{"compound": "isolated neutral Kr–Mo atom pair", "system": "lowest-energy electronic solution found, head-on encounter, energy as E_CM", "method": "scalar-relativistic r2SCAN", "remark": "not checked against measurements", "distance of closest approach r_0 at E = 1000 eV [Å]": 0.640, "distance of closest approach r_0 at E = 3000 eV [Å]": 0.4603}
{"compound": "monoclinic HfO2", "space_group": "P21/c", "system": "C on O's site next to Si on Hf's site, charge +3, at a 3-fold site of O, C1 symmetry, atom: the defect's C, with 2 O, 1 Si and 1 Hf as neighbours", "method": "r2SCAN meta-GGA", "Einstein wavenumber ν̃_E in the stiffest direction with the remaining atoms held fixed [cm^-1]": 1056, "Einstein-oscillator wavenumber ν̃_E for one atom vibrating along its second-stiffest axis in an otherwise rigid lattice [cm^-1]": 899, "Einstein-oscillator wavenumber ν̃_E for one atom vibrating along its axis of smallest force constant in an otherwise rigid lattice [cm^-1]": 585}